Simulation summary

crystal; space group; case; method; remark; result
CdMg3Te4; P-43m; -; r2SCAN+rVV10 and r2SCAN; -; "Fröhlich coupling constant α for electrons 0.533; Eb (electron polaron) 16 meV; m*_pol (electron) 0.21 m₀; hole Fröhlich coupling constant 1.18; polaron binding energy for holes 35 meV; polaronic hole mass 1.2 m₀"
Li2Sn(OH)6·2H2O; P21/c; at 300 K; r2SCAN+rVV10; -; "median speed of heat-carrying phonons along the highest-κ direction 2.5 km/s; median lifetime of the phonons responsible for heat conduction along the easiest heat-flow direction 12 ps"
pyrite FeS2; -; hole-type charge carriers; r2SCAN + SOC; "The undoped crystal's own electrons and holes change the coefficient by 10 μV/K or more up to 10¹⁸ per cm³ at 600 K and up to 10²⁰ at 900 K, and the second set's often at heavier doping and lower temperature too. Those values, of which some even have their sign reversed, hang on the gap, and on giving electrons and holes the same relaxation time. r2SCAN usually makes a gap too narrow; The holes are so heavy that they may hop rather than move in bands, which the calculation assumes"; "Seebeck coefficient at 900 K and a carrier concentration of 1e+18 cm⁻³ -403 μV/K; Seebeck coefficient at 900 K and a carrier concentration of 1e+19 cm⁻³ 90 μV/K; Seebeck coefficient at 900 K and a carrier concentration of 1e+20 cm⁻³ 556 μV/K; Seebeck coefficient at 900 K and a carrier concentration of 1e+21 cm⁻³ 371 μV/K"
ZrO2; P42/nmc; O 1s core level; DFT-HSE06; -; EB measured from E_VBM 526.21 eV
CuAlTeSe; I212121; -; DFT-r2SCAN; -; "n (E ∥ a) 2.793; refractive index for polarisation parallel to the b-axis 2.808; refractive index for polarisation parallel to the c-axis 2.798"
Ga2GeO4F2; Pnma; -; DFT-r2SCAN; without LO-TO splitting; highest-frequency Γ mode without LO–TO splitting 846 cm⁻¹
SrNb2O4; Pbcm; holes; r2SCAN + SOC; -; "Seebeck coefficient at 900 K and a carrier concentration of 1e+18 cm⁻³ 590 μV/K; Seebeck coefficient at 900 K and a carrier concentration of 1e+19 cm⁻³ 395 μV/K; Seebeck coefficient at 900 K and a carrier concentration of 1e+20 cm⁻³ 207 μV/K; Seebeck coefficient at 900 K and a carrier concentration of 1e+21 cm⁻³ 80 μV/K"
InN3Sc4; P63/mmc; -; DFT-r2SCAN; -; "root-mean-square displacement of Sc along one axis at 0 K 0.039 angstrom; root-mean-square displacement of In along one axis at 0 K 0.039 angstrom; root-mean-square displacement of N along one axis at 0 K 0.052 angstrom"
YbGa2; P63/mmc; -; r2SCAN + SOC; The undoped crystal's own electrons and holes change the coefficient by 10 μV/K or more up to 10²¹ per cm³ at 300 K, up to 10²¹ at 600 K and up to 10²¹ at 900 K, and the second set's often at heavier doping and lower temperature too. Those values, of which some even have their sign reversed, hang on the overlap, and on giving electrons and holes the same relaxation time. r2SCAN can close a real gap; "Seebeck coefficient S of the undoped material at 300 K -59 μV/K; Seebeck coefficient S of the undoped material at 600 K -72 μV/K; Seebeck coefficient S of the undoped material at 900 K -72 μV/K"
Li4O5Se; C2/c; -; DFT-r2SCAN; -; max. polar LO freq. 830 cm⁻¹
HfO2; Pbca; at 300 K; DFT-r2SCAN; -; "median MFP of heat-carrying phonons 41 nm; median phonon group velocity (heat-carrying modes) 2.9 km/s; median lifetime of heat-carrying phonons 13 ps"
BaCaTi2O6; Amm2; at 600 K; DFT-r2SCAN; -; "lattice thermal conductivity κL 3.0 W m-1 K-1; kL (no isotope scattering) 3.0 W m-1 K-1; lattice thermal conductivity at a crystallite size of 100 nm 2.7 W m-1 K-1; lattice thermal diffusivity 0.99 mm²/s; volumetric heat capacity at constant volume 3.04 MJ/(m³ K); heat-capacity-weighted relative anharmonic linewidth (% of phonon frequency) 6.3"
In2S3Si; P-1; -; HSE06 + SOC; -; intrinsic carrier concentration at 900 K 2.4e+15 per cm³
Ga2LaO6Y; Pmc21; -; DFT-r2SCAN; -; "effective e33 along the optimum direction 0.24 C m⁻²; maximum longitudinal piezoelectric strain coefficient 1.3 pC/N; maximum piezoelectric strain constant in shear 2.1 pC/N; hydrostatic charge coefficient dh (absolute value) 0.4 pC/N; longitudinal g_max 6.6 mV m/N; highest electromechanical coupling constant K² (thickness mode) 0.1 %"
Pt2Se3Tl; P-3m1; -; HSE06 + SOC; -; "undoped electrical conductivity over relaxation time along the a axis at 600 K 0.0013 ×10¹⁸ per Ω m s; undoped electrical conductivity over relaxation time along the a axis at 900 K 0.053 ×10¹⁸ per Ω m s; conductivity-to-relaxation-time ratio (undoped, c direction, 600 K) 0.0029 ×10¹⁸ per Ω m s; conductivity-to-relaxation-time ratio (undoped, c direction, 900 K) 0.10 ×10¹⁸ per Ω m s"
TbSb; Fm-3m; electrons; r2SCAN + SOC; The undoped crystal's own electrons and holes change the coefficient by 10 μV/K or more up to 10²⁰ per cm³ at 300 K, up to 10²¹ at 600 K and up to 10²¹ at 900 K, and the second set's often at heavier doping and lower temperature too. Those values hang on the overlap, and on giving electrons and holes the same relaxation time. r2SCAN can close a real gap. In the DFT code and without spin-orbit coupling, HSE06 gives these bands no gap; "Seebeck coefficient at 600 K and a carrier concentration of 1e+18 cm⁻³ -13 μV/K; Seebeck coefficient at 600 K and a carrier concentration of 1e+19 cm⁻³ -13 μV/K; Seebeck coefficient at 600 K and a carrier concentration of 1e+20 cm⁻³ -14 μV/K; Seebeck coefficient at 600 K and a carrier concentration of 1e+21 cm⁻³ -19 μV/K"